compound & system & method & remark & net Ir growth per cycle (100 °C) [atoms/nm²] & net Ir growth per cycle (200 °C) [atoms/nm²] \\
\hline
thermally activated ALD of Ir on iridium (111) with an Ir(hexafluoroacetylacetonato)(CO)2 half-cycle followed by the NH3 half-cycle & doses: 10 Pa for 2 s then 100 Pa for 10 s, with 5 s purges, hfac: hexafluoroacetylacetonate & a mean-field microkinetic model on optB88-vdW//rev-vdW-DF2 (worse than guessing on published processes) & this model missed its lab check; the model has no sink for the precursor's carbon, so any that stays limits growth; no growth of Ir, with solid C favoured; that may be false, as this functional puts deposition too far uphill & 0.00 & 0.00 \\